First-principles data

Cu2O(100) with 5.6 bridging OH per nm² (a model of copper's native oxide), H2O adsorbed on a full inhibitor layer of acetic acid (bound by AcOH + OH* → C2H3O2* + H2O; 5.6 per nm²), 1.43 nm² cell
functional: r2SCAN+rVV10
remark: the reference surface relaxed to a lower form
shortest distance from the molecule's H to the surface's O: 1.69 Å
net Bader charge of the adsorbed molecule: -0.01 e

amorphous MoO3 slab with a surface OH density of 4.1 per nm², modeling the native oxide on molybdenum, tetrakis(dimethylamido)hafnium adsorbed on a full inhibitor layer of butanethiol (bound by BuSH + OH* → C4H9S* + H2O; 4.1 per nm²), less one molecule per cell,, 1.46 nm² surface unit cell
functional: r2SCAN+rVV10
remark: one patch of a glass that a learned potential made
shortest distance from the molecule's H to the surface's O: 2.33 Å
height of the precursor's Hf above the undisturbed layer's top heavy atom: -0.4 Å
net Bader charge of the adsorbed molecule: 0.27 e

OH-terminated amorphous SiO2 (4.1 OH nm⁻²), (2,4-dimethylpentadienyl)(ethylcyclopentadienyl)ruthenium adsorbed on a full inhibitor layer of trimethoxy(propyl)silane (bound by Si(nPr)(OMe)3 + H* → SiC5H13O2* + CH4O; 2.8 per nm²), less one molecule per cell,, 1.45 nm² surface unit cell
functional: r2SCAN+rVV10
remark: one patch of a glass that a learned potential made; the slab has a lower form
shortest distance from the molecule's H to the surface's O: 2.37 Å
height of the precursor's Ru above the undisturbed layer's top heavy atom: 0.1 Å
net Bader charge of the adsorbed molecule: 0.02 e

amorphous HfO2 with 6.7 OH per nm², H2 adsorbed on a full inhibitor layer of acetic acid (bound by AcOH + OH* → C2H3O2* + H2O; 6.7 per nm²), 1.19 nm² cell
functional: r2SCAN+rVV10
remark: one patch of a glass that a learned potential made
shortest distance from the molecule's H to the surface's O: 2.71 Å
net Bader charge of the adsorbed molecule: 0.00 e